| Crystal | Symmetry | Theory | Result | experimental value |
|---|---|---|---|---|
| Zr5O2 | C2/c | DFT-PBEsol | density 6.98 g/cm^3; energy relative to the most stable decomposition products 6 meV atom⁻¹; density of states at the Fermi level 0.39 per eV per atom | - |
| GdZnGe | P63/mmc | DFT-r2SCAN | density 7.94 g/cm^3; energy relative to the most stable decomposition products -68 meV atom⁻¹; cohesive energy 3.87 eV per atom; density of states at the Fermi level 0.18 per eV per atom | - |
| BiInTe | P-3m1 | r2SCAN+rVV10 | density 6.85 g/cm^3; energy relative to the most stable decomposition products 37 meV atom⁻¹; cohesive energy 2.83 eV per atom; density of states at the Fermi level 0.04 per eV per atom | - |
| Hf2AgN | P63/mmc | DFT-r2SCAN | density 12.38 g/cm^3; cohesive energy 6.02 eV per atom; density of states at the Fermi level 0.272 per eV per atom | - |
| TiNb4Mo3 | R-3m | DFT-r2SCAN | density 8.72 g/cm^3; energy relative to the most stable decomposition products 9 meV atom⁻¹; cohesive energy 6.01 eV per atom; density of states at the Fermi level 0.78 per eV per atom | - |
| marcasite-type MnSb2 | - | DFT-r2SCAN | density 6.80 g/cm^3; energy relative to the most stable decomposition products 48 meV atom⁻¹; cohesive energy 2.88 eV per atom; density of states at the Fermi level 0.36 per eV per atom | - |
| Co7Pt3 | C2/m | r2SCAN+rVV10 | density 13.47 g/cm^3; energy relative to the most stable decomposition products 44 meV atom⁻¹; cohesive energy 5.41 eV per atom; density of states at the Fermi level 0.70 per eV per atom | - |
| Nb5Si4 | Pnma | DFT-r2SCAN | density 6.74 g/cm^3; energy relative to the most stable decomposition products 40 meV atom⁻¹; cohesive energy 6.30 eV per atom; density of states at the Fermi level 0.54 per eV per atom | - |
| La2Ni2Zn | Immm | DFT-r2SCAN | density 7.54 g/cm^3; energy relative to the most stable decomposition products 2 meV atom⁻¹; cohesive energy 4.04 eV per atom; density of states at the Fermi level 0.77 per eV per atom | - |
| Lu6Al2C | Fm-3m | r2SCAN+rVV10 | density 9.18 g/cm^3; energy relative to the most stable decomposition products 32 meV atom⁻¹; cohesive energy 5.15 eV per atom; density of states at the Fermi level 0.70 per eV per atom | - |
| Y5Ga3 | P63/mcm | DFT-r2SCAN | density 5.12 g/cm^3; energy relative to the most stable decomposition products 30 meV atom⁻¹; cohesive energy 4.22 eV per atom; density of states at the Fermi level 0.89 per eV per atom | - |
| CoZn3 | I4/mmm | DFT-r2SCAN | density 8.33 g/cm^3; energy relative to the most stable decomposition products 34 meV atom⁻¹; cohesive energy 2.32 eV per atom; density of states at the Fermi level 0.13 per eV per atom | - |
| zinc-blende GeSi | F-43m | DFT-r2SCAN | density 3.92 g/cm^3; energy relative to the most stable decomposition products 14 meV atom⁻¹; cohesive energy 4.26 eV per atom | - |
| PtIn7As8S32 | C2 | r2SCAN+rVV10 | density 3.62 g/cm^3; energy relative to the most stable decomposition products 121 meV atom⁻¹; cohesive energy 3.33 eV per atom | - |
| ScPtZn | Cmcm | r2SCAN+rVV10 | density 10.00 g/cm^3; energy relative to the most stable decomposition products -64 meV atom⁻¹; cohesive energy 5.00 eV per atom; density of states at the Fermi level 0.44 per eV per atom | - |
| InF3 | R-3c | r2SCAN+rVV10 | density 5.10 g/cm^3; cohesive energy 4.16 eV per atom | density = 4.39 g/cm³ (hexagonal, 298 K), cohesive energy = 4.31 eV per atom (heats of formation) |